UCuSb₂(100) [P4/nmm, #129], 8.6 Å thick | r2SCAN meta-GGA | magnetic moment: 0.6 μB per atom
A15 Nb₃Rh, tin at the niobium position, 1 of 24 replaced | BEEF-vdW | density of states within about 0.4 eV of the Fermi level: 0.904 states/eV per atom
TaNbW₂ [Fm-3m, #225] | PET-OMAD-S (machine-learned potential) | formation energy: 0.0 eV per atom
AuAg₄Ga [Amm2, #38], tin at the gallium position, 1 of 6 replaced | BEEF-vdW | density of states within about 0.4 eV of the Fermi level: 0.276 states/eV per atom
ScAl2Si [I-4m2], neutral Sc vacancy, 36-atom cell | OFR2 | density of states within about 0.4 eV of the Fermi level: 0.366 states/eV per atom
CuAl₅ [Pmmm, #47] | EAM (force field) (remark: without LO-TO splitting) | highest zone-center phonon: 372 cm⁻¹
Ta₂Pd(010) [Fmmm, #69], 12.8 Å thick | HSE12 (remark: doubtful: it includes the strain energy of another functional's geometry) | surface energy: 2.5 J/m²
cobalt distannide [I4/mcm, #140], sodium at the cobalt position, 1 of 8 replaced | DFT-LDA (remark: doubtful: it includes the strain energy of another functional's geometry) | substitution energy: 1.4 eV